Computed values

LaZrNi2 (Amm2) / optB86b-vdW / DOS near EF (about ±0.2 eV) 0.881 states/eV per atom / Fermi-surface average of vF 3.065 10⁵ m/s
platinum zinc nitride (Pt6Zn2N) (Fm-3m), on the lattice of Ni6Zn2N / r2SCAN+rVV10 / DOS near EF (about ±0.2 eV) 0.440 states/eV per atom